With DFT-r2SCAN, we obtain for FeV$_2$W [Pmma] a principal EFG component V$_{zz}$ at the W site of -9.24 ×10²¹ V/m², a W-site field-gradient asymmetry parameter of 0.15, a principal EFG component V$_{zz}$ at the Fe site of 1.87 ×10²¹ V/m² and a Fe-site field-gradient asymmetry parameter of 0.15.
With r2SCAN+rVV10, we obtain for Cl$_3$I$_2$Np [Imm2] a principal EFG component V$_{zz}$ at the I site of 22.0 ×10²¹ V/m², an I-site field-gradient asymmetry parameter of 0.04, a magnitude of C$_Q$(I) of 366 MHz and a highest I NQR frequency of 110 MHz.
With DFT-r2SCAN, we obtain for Mn$_2$PdZr$_3$ [P4/mmm] a principal EFG component V$_{zz}$ at the Mn site of -0.55 ×10²¹ V/m², a Mn-site field-gradient asymmetry parameter of 0.00, a magnitude of C$_Q$(Mn) of 4.35 MHz, a highest Mn NQR frequency of 1.31 MHz, a principal EFG component V$_{zz}$ at the Pd site of -3.49 ×10²¹ V/m² and a Pd-site field-gradient asymmetry parameter of 0.00.
Calculations on GaInLa$_2$Te$_5$ [Cmc2$_1$] with r2SCAN+rVV10 yield a principal EFG component V$_{zz}$ at the In site of -0.67 ×10²¹ V/m², an In-site field-gradient asymmetry parameter of 0.14, a magnitude of C$_Q$(In) of 12.6 MHz, a highest In NQR frequency of 2.09 MHz, a principal EFG component V$_{zz}$ at the Ga site of -1.39 ×10²¹ V/m² and a Ga-site field-gradient asymmetry parameter of 0.74.